First-principles data

When cubic Pt7Zr4Ge6 in #229 is calculated with AM05, the electronic DOS in a window of about ±0.4 eV centered on the Fermi energy is 0.734 states/eV per atom. When orthorhombic NiPtFeSi3 in #25 is calculated with r²SCAN, the average volume per atom is 13.6 Å³ per atom. We ran CHGNet 0.3.0 (machine-learned potential) on L10 RhV (+3.38% shear strain between [110] and [001]) (remark: doubtful: it relaxed to a cell whose proportions differ from the given one's by over 8%) and found that its strain energy per atom is 2.149 meV per atom and its shear stress is 1.504 GPa. We ran r2SCAN+D3(BJ) on β-oxygen (+1% biaxial strain in the (0001) plane) and found that its maximum atom-resolved spin moment is 0.661 Bohr magnetons, its strain energy per atom is 0.095 meV per atom and its mean in-plane stress σ∥ (positive = tensile) is 0.079 GPa. When tetragonal Cu3BS4 in #121 is calculated with PET-OMat-S (machine-learned potential), the softest optical mode frequency at q = 0 (negative if unstable) is 91.26 cm⁻¹. When orthorhombic Sn3S in #25 (+3% biaxial strain in the (001) plane, other dimensions held) is calculated with r²SCAN, the ⟨dNN⟩ is 2.853 angstrom, the minimum first-shell coordination distance d_min of Sn is 2.682 angstrom and the longest Sn–neighbour distance in the first coordination sphere is 3.147 angstrom. We ran MACE-MPA-0 (machine-learned potential) on tetragonal WZr2Si2 in #127 (+2.4% biaxial strain in the (001) plane) and found that its strain energy per atom is 17.86 meV per atom and its mean in-plane stress σ∥ (positive = tensile) is 6.878 GPa. We ran GGA-PBEsol on SrCa2Te3 in C2/c and found that its directionally averaged hole effective mass (harmonic mean) is 0.309 m_e and its energy per atom referenced to the Immm atomic arrangement is -0.424 meV per atom. When thiourea (CH4N2S) in #62 (-1.2% uniaxial strain along [001]) is calculated with HSE06+D3, the me* is 1.36 m_e. When rhombohedral Re2Nb5 in #166 is calculated with r²SCAN, the electronic DOS in a window of about ±0.2 eV centered on the Fermi energy is 0.511 states/eV per atom. When TiCu2Al in P4/mmm is calculated with r²SCAN, the softest optical mode frequency at q = 0 (negative if unstable) is 147.6 cm⁻¹. We ran HSE on ZrTaNbSb in I4/mmm and found that its calculated VBM–CBM gap is 0.00 eV. When Mn16PbGe in C2/m is calculated with HSEsol, the electronic DOS in a window of about ±0.4 eV centered on the Fermi energy is 0.523 states/eV per atom. When ScZr4TiSi4 in P4/m is calculated with r2SCAN+SOC, the average volume per atom is 18.2 Å³ per atom. When Ca5In4Sn in P4/mmm is calculated with HSE, the formation energy is -0.51 eV atom⁻¹. We ran DFT-LDA on cubic ruthenium monosilicide in #225 and found that its electronic DOS in a window of about ±0.2 eV centered on the Fermi energy is 0.410 states/eV per atom.